Crystal; Space group; System; Functional; Result; experiment
TlIn2F7; C2/m, No. 12; -; DD-RSH-CAM with spin-orbit coupling; theoretical excess of the least direct gap over the band gap by DD-RSH-CAM 0.05 eV; -
InAl3N4; Pmn2_1, No. 31; (210)-oriented surface; DFT (r2SCAN); surface energy 2.06 J/m²; -
Li3NbS4; I-42m, No. 121; -; r²SCAN+rVV10; "density 2.35 g/cm³; energy above competing phases 44 meV/atom; cohesive energy 4.31 eV/atom"; Li3NbS4 (rock salt): density = 2.92 g/cm³ (powder, mechanochemically prepared, may contain amorphous phase, gas pycnometry)
MnPd2; Pnma, No. 62; (013)-oriented surface; PET-MAD; adsorption energy of whole CO2 by a learned potential, which relaxed the structures -1.84 eV; -
Ti4VC4N; I4/m, No. 87; -; DFT (r2SCAN); net magnetic moment 0.00 μB per atom; -
Sr3ZrSi2O9; P-3m1; -; DFT (r2SCAN); "shear modulus 127 GPa; Young's modulus 314 GPa"; -
NaTaW2N4; R-3m, No. 166; -; r²SCAN+rVV10; volume 10.5 Å³ per atom; -
Cd14SnSe16; Cmm2; -; r²SCAN+rVV10; formation energy -0.68 eV per atom; -